compound; case; theory; remark; effective coordination number of Dy; Δr_max(Dy) from the ideal site [Å]; Δr_max(O) from the ideal site [Å]; Δr_max(F) from the ideal site [Å]
(Dy + F)-doped rutile TiO2 (16-f.u. cell, 1 Ti replaced with Dy, 1 O replaced with F); lowest in energy of the arrangements tried, relaxed to σij = 0, Cm space group; r²SCAN+rVV10; "not checked against measurements; the rutile cell can't hold a distortion that may lower it"; 6; 0.18; 0.32; 0.08